Computed values

| compound | space group | functional | remark | mixing energy relative to ScN and AlN in the Fm-3m structure [meV/atom] |
|---|---|---|---|---|
| ordered Sc0.25Al0.75N | Pm-3m, No. 221 | PBE | doubtful: it includes the strain energy of another functional's geometry | 151.4 |